Simulation summary

We ran rev-vdW-DF2//r²SCAN+rVV10 on the reaction [C5H5N]* + Ru(dmbd)(CO)3 → [C5H5N]Ru(dmbd)(CO)2* + CO (Ru(dmbd)(CO)3 = tricarbonyl(2,3-dimethylbutadiene)ruthenium) at a full inhibitor layer of pyridine (bound by pyridine → pyridine*; 2.5 per nm²) on bare Ru(0001) (1.57 nm² cell) (remark: not checked against measurements) and found that its reaction energy with the products still adsorbed, referenced to the separated reactants is 0.76 eV and its ΔE<sub>r</sub> for non-interacting reactants going to non-interacting products is 0.97 eV.

When single Cu adatom on a defect-free, free-standing h-BN monolayer (at the site where it adsorbs) is calculated with r²SCAN+rVV10, the electrons lost by Cu according to Bader charge analysis is 0.01 e, the atomic moment of copper by Hirshfeld analysis is 0.82 μ_B, the total spin moment of the cell is 1 μ_B and the nearest-neighbour Cu–N distance is 2.09 Å.

When the zirconium vacancy in HZO (Pc) (polar orthorhombic phase, Hf and Zr in alternate (001) planes, charge -2, atom: Zr with 6 O at 2.00 to 2.27 Å, 3.8 Å from the defect) is calculated with HSE06 ΔSCF on r²SCAN geometries (remark: such values missed their lab check, which had only other elements), the binding-energy shift of the Zr 3d photoemission peak from its position in the defect-free material is -0.18 eV.

We ran r2SCAN meta-GGA on a Ga atom (bonded to 4 O; 3.59 Å from the defect) at an O vacancy (charge +2; the missing O was bonded to 4 Ga; nearest metals Ga at 2.1 Å, Ga at 2.2 Å, Ga at 2.3 Å, Ga at 2.4 Å and Ga at 3.3 Å) in Ga<sub>2</sub>O<sub>3</sub> with an amorphous structure (remark: not checked against measurements; a learned potential made the glass; without the cell's charged background, about 0.2 eV higher per unit of positive charge; with the core hole its sign may differ) and found that its initial-state Ga 1s core-level binding energy shift relative to the Ga average in the defect-free film is 0.39 eV and its initial-state Ga 1s core-level binding energy shift relative to the same atom in the defect-free structure is 0.20 eV.